Experimentally, InSe (γ, R3m) has a hole mass of 0.73 m_e (in the basal plane, photoluminescence). TASK gives InSe (indium(II) selenide) in C2/m, No. 12 (remark: doubtful) a hole mass (harmonic mean over directions) of 0.410 m_e.

PBEsol gives Pb$_2$Hg$_2$SSe$_3$ in R3m, No. 160 a volume of 31.9 Å³ per atom.

PBEsol gives SrCaPdNiAs$_4$ in P1, No. 1 (+1% uniaxial strain along [100]) a volume of 20.0 Å³ per atom.

sX-LDA predicts that RbHg$_2$ScTe$_4$ in I222, No. 23 has a calculated band gap of 1.66 eV.

PBEsol predicts that Al$_2$NO in R-3m, No. 166 has a volume of 9.5 Å³ per atom.

LDA predicts that AlNbC$_2$ in P4/mmm, No. 123 has an energy of formation of -0.09 eV per atom.

PBEsol predicts that CsNa$_2$BiSe$_4$ in I-42m, No. 121 has an energy of formation of -0.66 eV per atom.

HSE06 predicts that Zn3S2Se in R3m (remark: doubtful: it includes the strain energy of another functional's geometry) has an energy of formation of -0.93 eV per atom.